Calculated properties

crystal, space group, method, electron-phonon coupling λ in r2SCAN
WRu3, P63/mmc, linear response in r²SCAN, 0.87
cubic NiNb3, Pm-3n, linear response in r²SCAN, 0.92
NiPtSi2, P21/m, linear response in r²SCAN, 0.43
Cr5B3, I4/mcm, linear response in r²SCAN, 0.55